Calculated properties

r2SCAN on HSE06 geometries gives the Sn-B pair (SnSi–BSi) in alpha-quartz silicon(IV) oxide (P3221, no. 154) (charge 0, spin 1/2, about C1 symmetry, nucleus: O with 1 B at 1.49 Å and 1 Si at 1.65 Å, 2.1 Å from the atom with the most spin) an electric quadrupole interaction constant eQV_zz/h of O-17 of 8.05 MHz and a Voronoi atomic spin population ρ of 0.425 electrons.
r2SCAN+rVV10 gives Zn/Hf co-doped rocksalt AlN with 4.17% Zn and 4.17% Hf on the cation sites (zero stress, one Al44Zn2Hf2N48 special quasirandom structure (SQS)) a Bader charge of Al (average) of 2.54 e, a Bader charge of Hf (average) of 2.42 e, a Bader charge of Zn (average) of 1.21 e and a Bader charge of N (average) of -2.48 e.
PBE0-D3(BJ)//ωB97X-D3(BJ) gives the gas-phase protolysis Cu(Me-amd) + HCl → CuCl + HMe-amd (HMe-amd: N,N'-dimethylacetamidine, Me-amd: N,N'-dimethylacetamidinate) (remark: the same calculation in ωB97M-V missed its lab check on transition metals' reaction enthalpies) a heat of reaction ΔH at 298 K of -77.2 kJ mol⁻¹.
r2SCAN + a Boltzmann size-effect model gives body-centered cubic columbium (single-crystalline, specularity parameter p = 0, average over crystal orientations) (remark: not checked against measurements; the phonons aren't converged) a 295 K resistivity of a square nanowire, 5 nm × 5 nm cross-section of 27.3 μΩ·cm, a 295 K resistivity of a square nanowire, 10 nm × 10 nm cross-section of 23.3 μΩ·cm, a 295 K resistivity of a square nanowire, 20 nm × 20 nm cross-section of 21.4 μΩ·cm and a 295 K resistivity of a square nanowire, 50 nm × 50 nm cross-section of 20.3 μΩ·cm.
r2SCAN + T-matrix and Boltzmann transport predicts that C at the As position (CAs) in cubic boron monoarsenide (q = -1, no scattering by free electrons or holes) (remark: this method missed its lab check on dopants that give free carriers) has a critical defect concentration for a 10% drop in κL at 300 K of 7.9e+17 per cm³ and a critical defect concentration for a 50% drop in κL at 300 K of 8.8e+18 per cm³.
ωB97M-V/SMD//B3LYP-D4 with no outer waters gives aqueous [Ga(C2H7O7P2)(H2O)4]²⁺ (octahedral, singlet, ligand bound by 2 phosphoryl O, protonated at alcohol O and phosphoryl O ×3; ligand, in any protonation state: 1-hydroxyethane-1,1-diphosphonate) an intrinsic atomic orbital (IAO) charge of the Ga atom of 1.36 e, an intrinsic atomic orbital charge on the 1-hydroxyethane-1,1-diphosphonate ligand of -0.28 e, an IAO group charge averaged over the water ligands of 0.23 e and an intrinsic atomic orbital (IAO) charge of the most positive hydrogen of 0.459 e.
scalar-relativistic Hartree-Fock gives a pair of neutral Zr and Lu atoms in vacuum (for the lowest-energy unrestricted determinant found) (remark: unlike r2SCAN's) a 2M_S at R = 2.2 Å of 5.
rev-vdW-DF2 gives BH2OCH(CH2N(CH3)2)(CH3) on Ni(111) a nearest surface Ni distance from adsorbate B of 2.01 Å, a nearest surface Ni distance from adsorbate H of 1.54 Å, a nearest surface Ni distance from adsorbate N of 2.19 Å, a maximum B-H bond length within the adsorbate of 1.44 Å, an internal B-O bond length of the adsorbate of 1.40 Å and an internal O-C bond length of the adsorbate of 1.44 Å.
optB88-vdW//rev-vdW-DF2 predicts that adsorbed CH2NH on Co/Si-terminated CoSi2(110) (remark: the same calculation in rev-vdW-DF2 missed its lab check on binding energies) has a G_ads (harmonic), 10 Pa, 200 °C of -0.69 eV, a G_ads (harmonic), 10 Pa, 300 °C of -0.43 eV and a G_ads (harmonic), 10 Pa, 400 °C of -0.17 eV.
ωB97M-V//ωB97X-D3(BJ) gives the gas-phase dissociation SiMe2(SMe)⁺ → SiMe(SMe) + CH3⁺ (remark: not checked against measurements) an energy change on dissociation at 0 K of 5.88 eV.
rev-vdW-DF2//r2SCAN+rVV10 gives the reaction NH2* → NH* + H* (decomposition of an adsorbed fragment; the group's H moves to a surface N atom that is three or more bonds from its site, and its N atom bonds to a surface Ga atom that is two bonds from its site) at two bonded surface atoms (Ga-NH2 and N-H) on otherwise unpassivated GaN(11-20) surface (1.14 nm² slab cell) (remark: not checked against measurements) a reaction energy of 1.53 eV and a ΔE to the best-site product found of 1.39 eV.
r2SCAN+rVV10 gives an O atom (bonded to C, and to In of the surface; accepting an H bond from O) of intact adsorbed acetylacetone (enol) on clean (110)-oriented InP surface (at a coverage of 0.68/nm²) an O-C bond distance of 1.27 Å, a r(O_ads–In_surf) of 2.31 Å, a H···A hydrogen-bond length (accepted from O) of 1.52 Å and a Δz above the uppermost heavy atom of the adsorbate-free surface of 1.2 Å.
HSE06 (partly with r2SCAN force constants) + T-matrix and Boltzmann transport gives the In vacancy in zinc blende indium monoarsenide (F-43m, no. 216) (1E20 defects/cc, defect charge -3, free-carrier scattering off) (remark: the same calculation in r2SCAN missed its lab check on dopants that give free carriers; the defect's scattering is probably a little low; from a small supercell, whose images affect the defect strongly; a lower structure may have been missed; this charge state may not be the stable one) a drop in κ_lat at T = 300 K of 66 % and a thermal resistivity increment ΔW (300 K) of 70 m K/kW.
ωB97M-V//ωB97X-D3(BJ) predicts that the gas-phase dissociative electron attachment e⁻ + CrMe → Cr + CH3⁻ (remark: not checked against measurements) has a thermochemical threshold at 0 K of 1.92 eV.
B2GP-PLYP-D3(BJ)//ωB97X-D3(BJ) predicts that the gas-phase ion-pair formation e⁻ + pyridine → C5H4N⁺ (SMILES [c]1ccncc1) + H⁻ + e⁻ (remark: not checked against measurements) has a thermochemical threshold at 0 K of 12.67 eV.
r2SCAN meta-GGA gives an O atom (bonded to 3 In and 1 Ga; 3.42 Å from the defect) at an O vacancy (charge 0; the missing O was bonded to 1 In and 2 Ga; nearest metals Ga at 2.0 Å, In at 2.1 Å, Ga at 2.3 Å, In at 2.4 Å and In at 3.2 Å) in amorphous indium gallium oxide with an atomic In:Ga ratio of 2:1 (remark: not checked against measurements; a learned potential made the glass; with the core hole its sign may differ) an initial-state oxygen 1s core-electron binding energy minus its mean value in the film without defects of 0.20 eV and an initial-state ΔBE(O 1s) vs. the same atom without the defect of 0.08 eV.
RPBE//r2SCAN+rVV10 gives the reaction SiH2(g) + H* → SiH3* (insertion in a surface bond) at a surface C atom on H-covered (000-1) surface of 4H-SiC (0.98 nm² slab cell) (remark: not checked against measurements; a structure isn't fully relaxed) a reactant adsorption energy (negative if bound) of -0.04 eV and a ΔE_rxn from the separated reactants to the product of -2.21 eV.
PBEsol (partly with r2SCAN force constants) + T-matrix and Boltzmann transport gives a Mg interstitial (Mg_i) in boron nitride (BN) (F-43m, no. 216) (1E20 defects/cc, defect charge +2, free-carrier scattering off) (remark: the same calculation in r2SCAN missed its lab check on dopants that give free carriers; the defect's scattering is probably a little low; from a small supercell, whose images affect the defect strongly) an average rate of phonon scattering by defects at 3 THz of 1.1 ns⁻¹, an average rate of phonon scattering by defects at 4 THz of 4.0 ns⁻¹, an average rate of phonon scattering by defects at 6 THz of 37 ns⁻¹, an average rate of phonon scattering by defects at 8 THz of 290 ns⁻¹, an average rate of phonon scattering by defects at 12 THz of 300 ns⁻¹ and an average rate of phonon scattering by defects at 16 THz of 160 ns⁻¹.
r2SCAN with HSE06 band edges gives an Al interstitial (Al_i) in hafnium zirconate (HfZrO4) (P-1, no. 2) (ordered alloy) (remark: a lower state may be missing; the host's gap may be too narrow) a transition level ε(3+/1+) measured from the VBM of 4.36 eV and a transition level ε(3+/1+) measured down from the CBM of 1.02 eV.
vdW-DF2 gives AlCl3 adsorbed on Mo(110), with half a layer of O in threefold hollows (2×1) (coverage 0.89 per nm², intact) (remark: not checked against measurements; at best metastable, as a reacted form is lower in r2SCAN+rVV10) an adsorption energy using one-half the total energy of free Al2Cl6 as the zero of -1.18 eV.
LAK on r2SCAN geometries predicts that an In atom (neighbours O at 2.00, 2.08, 2.23, 2.24 and 2.25 Å; nearest metal Zn at 3.13 Å; 2.74 Å from the defect) at interstitial H (charge 0; as H on metal; nearest metals Zn at 1.7 Å, Zn at 1.9 Å, In at 2.7 Å, Ga at 3.1 Å and In at 3.3 Å) in amorphous 3:1:2 indium-gallium-zinc oxide (remark: a learned potential made the glass; the structure isn't a minimum in HSE06; the isotropic part lacks core polarization; this form is never the stable one in HSE06) has an isotropic hyperfine constant A_iso of ¹¹⁵In of -45.9 MHz, a principal ¹¹⁵In hyperfine coupling constant of least magnitude of -44.2 MHz, a principal value of A(¹¹⁵In) with the second-largest magnitude of -44.9 MHz and a ¹¹⁵In hyperfine coupling tensor principal component (largest in magnitude) of -48.5 MHz.
r2SCAN meta-GGA predicts that an O atom (bonded to 3 In and 1 Zn at 1.98 to 2.22 Å) in amorphous indium zinc oxide with an atomic In:Zn ratio of 2:1 (non-defective cell, melt-quench realization 2) (remark: such values missed their lab check; a learned potential made the glass) has a ¹⁷O QCC (C_Q) of -1.75 MHz and an electric field gradient asymmetry parameter of 0.20.
optB88-vdW//rev-vdW-DF2 gives CH3C(CH)O adsorbed on Al-terminated RuAl(100) (remark: the same calculation in rev-vdW-DF2 missed its lab check) a formation energy w.r.t. CH4(g) + H2O(g) + H2(g) of 1.59 eV.
PBE0-D3(BJ)/SMD//B3LYP-D4 gives the aqueous cleavage of the Si-O bond of Si(OSi(OH)3)2(OH)-OSi(OH)3 (a cluster model of SiO2) by water (associative pathway in pure water, 3 extra explicit H2O) (remark: this method missed its lab check) a ΔG‡ at 25 °C (maximum rise in G from the reactants or any prior minimum) of 88.4 kJ mol⁻¹ and a log10 of the pseudo-first-order Eyring rate constant per bond in s⁻¹ at 25 °C in pure water of -2.7.